DFT results

formula; case; method; remark; result
amorphous In-Ga-Zn oxide (In:Ga:Zn = 10:1:1); O atom (bonded to 2 In and 1 Ga at 1.92 to 2.11 Å), defect-free, quenched sample 2; HSE06 on r2SCAN geometries; "such values missed their lab check; a learned potential made the glass"; quadrupole coupling C_Q of ¹⁷O 3.55 MHz
gas-phase ion-pair formation e⁻ + Si(nPr)Cl → Si(nPr)⁺ + Cl⁻ + e⁻; -; ωB97M-V//ωB97X-D3(BJ); not checked against measurements; thermochemical threshold energy at 0 K 7.48 eV
gaseous Co(allyl)⁺; cation of: (allyl)cobalt; ωB97M-V//ωB97X-D3(BJ); spin-contaminated; ground-state spin multiplicity 2
Cu(111) (clean surface); "surface Cu atom (bonded to 9 Cu, and to S of the adsorbate; level with the adsorbate-free surface's top heavy atom; one of 3 alike) beside adsorbed atomic S, coverage 1.14 per nm²"; r2SCAN ΔSCF on r2SCAN+rVV10 geometries; -; "core-level Cu 2p3/2 binding energy (from the Fermi level, calibrated to one measured line) 932.72 eV; core-level Cu 2p3/2 binding-energy shift (relative to the substrate's own line) -0.08 eV; initial-state part of the Cu 2p3/2 shift (relative to the substrate's own line) 0.02 eV; final-state (screening) part of the Cu 2p3/2 shift (relative to the substrate's own line) -0.10 eV"